First-principles data

We ran HSE on orthorhombic Ti2V2ZnAlC2 (space group Imm2) (remark: doubtful: it includes the strain energy of another functional's geometry) and found that its energy of mixing from V4ZnAlC2 and Ti4ZnAlC2 in the P-6m2 structure is 2.250 meV/atom.